formula; space group; functional; result; lab value
AcCrTeO6; P312; r2SCAN+U; sizes of spin moments (with spin-orbit coupling, Cr) 2.43 μB; -
Ti2VAl; Cmcm; r²SCAN; "Curie temperature 653 K; mean field temperature 788 K; Curie Weiss temperature 788 K; magnon bandwidth 309 meV"; -
Sr3ScCrO6; R-3c; r2SCAN+U; bulk modulus 122 GPa; -
Cu3ZnGe; R-3m; r²SCAN; formation energy 0.01 eV/atom; -
Na2S2O6·2H2O; Pnma; r²SCAN; formation energy -1.47 eV/atom; formation enthalpy = -542.5 kcal/mol for Na2S2O6(H2O)2 (orthorhombic)
MgTe; I4/m; r2SCAN+rVV10; "mean Bader basin volume (Mg) 7.7 Å³; mean Bader basin volume (Te) 62.0 Å³"; -
ZnTeI; C2/m; r2SCAN+rVV10 shifted to the HSE06 gap; "refractive index at 589 nm (at 34° from c) 2.49; refractive index at 589 nm (along b) 2.56; refractive index at 589 nm (at 40° from a) 3.09"; -
Ti10Ga3As3; P-62m; r²SCAN; "absorption of a small sphere in water (400 to 700 nm) 17 μm²/μm³; absorption of a small sphere in water (700 to 1350 nm) 4.4 μm²/μm³"; -
Y8AuSe4S3; R-3m; r²SCAN; "interband ε2 (0.5 eV) 42; interband ε2 (0.75 eV) 35; interband ε2 (1 eV) 25; interband ε2 (1.25 eV) 18; interband ε2 (1.5 eV) 12; interband ε2 (2 eV) 7.6"; -
Na2Mo2O7; Cmce; r2SCAN shifted to the HSE06 gap; "refractive index at long wavelengths 1.96; electronic permittivity 3.83; refractive index at 589 nm 2.01; birefringence at long wavelengths 0.093; birefringence at 589 nm 0.104; Abbe number 24"; -
ScIn2NpO8; Cmmm; r²SCAN; "electrons per atom (filled shells, Np 6d) 1.7; band centre from the valence band top (filled shells, Np 6d) -3.93 eV; electrons per atom (filled shells, Np 5f) 3.5; band centre from the valence band top (filled shells, Np 5f) -2.56 eV; electrons per atom (filled shells, O 2p) 4.7; band centre from the valence band top (filled shells, O 2p) -2.37 eV"; -
CaMgAu4; P6/mmm; r²SCAN; "unscreened plasma energy of free electrons 7.06 eV; least unscreened plasma energy over polarisations 5.26 eV; lowest plasmon 3.02 eV; width of clear window above plasmon 0.00 eV; plasmonic quality −ε1/ε2 at 633 nm 0.98; sunlight absorbed by an opaque piece 30 %"; -
Cs2CuAl3F12; R-3m; r²SCAN; "nearest neighbours (Al–F) 1.76 Å; nearest neighbours (Cu–F) 2.25 Å; nearest neighbours (Cs–F) 3.01 Å"; -
SrAl12O19; P6_3mc; r²SCAN; "shear modulus 126 GPa; Young's modulus 314 GPa; Poisson ratio 0.25; density 4.02 g/cm³; hydrostatic bulk modulus 201 GPa; universal anisotropy index 0.15"; -
NiGe4; P4/mmm; r2SCAN+rVV10; "absorption of a small sphere in water (400 to 700 nm) 11 μm²/μm³; absorption of a small sphere in water (700 to 1350 nm) 3.1 μm²/μm³"; -
FeGeOS; Pca2_1; r²SCAN; "electron mass (along c) 7.8 m_e; electron mass (along a) 11 m_e; electron mass (along b) 21 m_e"; -
Zr3Cu4; I4/mmm; r²SCAN; "interband ε2 (0.5 eV) 38; interband ε2 (0.75 eV) 24; interband ε2 (1 eV) 23; interband ε2 (1.25 eV) 25; interband ε2 (1.5 eV) 25; interband ε2 (2 eV) 25"; -
C10H9N3O4; P-1; r²SCAN; r2SCAN gap without the coupling 2.41 eV; -
Al5O7(OH); P63mc; r²SCAN; "field gradient Vzz (H) 3.60 ×10²¹ V/m²; field gradient's asymmetry (H) 0.00; quadrupole coupling size (H) 0.249 MHz; highest NQR line (H) 0.187 MHz"; -
Lu5Tc2O12; C2/m; r²SCAN; magnetic moment 0.05 μB/atom; -
Sr3In4Ga2; C2/m; r²SCAN; mean interband ε2 from 800 to 2500 nm 28; -
NiV2F12; P-1; r2SCAN+U+rVV10; "quadrupole coupling size (V) 1.06 MHz; highest NQR line (V) 0.225 MHz"; -
MgCuAl2; Cmcm; r²SCAN; states at the Fermi level 0.27 per eV per atom; -
NbPt8Ga2; C2/m; r²SCAN; "quadrupole coupling size (Ga) 20.3 MHz; highest NQR line (Ga) 10.8 MHz"; -
ordered Rb0.5K0.5F3; C2/m; r²SCAN; formation energy -1.49 eV/atom; -
HfNiRh2; P4/mmm; r²SCAN; volume 14.3 Å³/atom; -
C4H5NO3; P2_12_12_1; HSE06; calculated band gap 5.82 eV; -
LiCoScF6; P-31c; r2SCAN+U; "electrons per atom (filled shells, Co 3d) 7.1; band centre from the valence band top (filled shells, Co 3d) -2.04 eV; electrons per atom (filled shells, Sc 3d) 1.0; band centre from the valence band top (filled shells, Sc 3d) -4.28 eV; electrons per atom (filled shells, F 2p) 5.7; band centre from the valence band top (filled shells, F 2p) -3.59 eV"; -
Tl2HfSb2O6; C2/m; r2SCAN+rVV10; "calculated least direct gap 1.45 eV; calculated band gap with spin-orbit coupling 0.89 eV"; -
Na2LiAlH6; R-3; r²SCAN; "energy above hull 0.0 meV/atom; cohesive energy 2.44 eV/atom; density 1.47 g/cm³"; Na2LiAlH6 (Fm-3m): density = 1.405 g/cm³
KFeHfS3; P21/m; r²SCAN; "mean Bader charge (K) 0.83 e; mean Bader charge (Fe) 0.67 e; mean Bader charge (Hf) 2.11 e; mean Bader charge (S) -1.21 e"; -
C11H8BrN3O; P-1; r2SCAN+rVV10; distance to the next valence band 0.05 eV; -